| Compound | Space group | Functional | Result |
|---|---|---|---|
| C12H18F12FeN6Sb2 | R-3 | r²SCAN+rVV10 | Fe 3d orbital occupancy per atom 6.5; barycentre of the filled part of the Fe 3d band referenced to the valence band edge Ev -1.04 eV; Sb 5s orbital occupancy per atom 0.6; barycentre of the filled part of the Sb 5s band referenced to the valence band edge Ev -10.12 eV; Sb 5p orbital occupancy per atom 0.8; barycentre of the filled part of the Sb 5p band referenced to the valence band edge Ev -6.98 eV |
| Ti4FeN2 | Cmcm | r²SCAN | cell volume per atom 11.7 Å³ per atom |
| La3Cu4Ge4 | Immm | r²SCAN | cell volume per atom 20.2 Å³ per atom |
| RbKIn2I4 | P2/m | r²SCAN+rVV10 | electron DOS effective mass 0.49 mₑ; conduction band effective density of states Nc at 300 K 8.7e+18 per cm³; CB1–CB2 separation 0.56 eV; mh* 3.0 mₑ; valence-band density-of-states effective mass 6.2 mₑ; effective DOS Nv (T = 300 K) 3.9e+20 per cm³ |